Calculations on the reaction AlCl3 → AlCl2* + Cl* (dissociative adsorption) on bare wurtzite ZnO(10-10) (simulation cell of area 1.34 nm²) with r2SCAN+rVV10 yield a newly formed Al–O bond distance in the final state of 1.79 Å and a newly formed Cl–Zn bond distance in the final state of 2.38 Å.